DFT results

| formula | symmetry | functional | modulus of rigidity (G) [GPa] | Young's modulus E [GPa] |
|---|---|---|---|---|
| Sm4Ni3Rh | Pmm2 | r²SCAN | 21 | 58 |